## OH-covered a-InGaZnO₄ with 6.9 OH sites per nm², reaction O-SnCl3* + H2O → O-SnCl2(OH)* + HCl (co-reactant's ligand exchange; following O-H* + SnCl4 → O-SnCl3* + HCl; the grafted Sn is bonded to one O and one OH of the surface), 1.16 nm² cell
r2SCAN+rVV10 results
remark: one patch of a glass that a learned potential made
post-reaction bond distance R(Sn-O) of the newly formed bond: 2.05 Å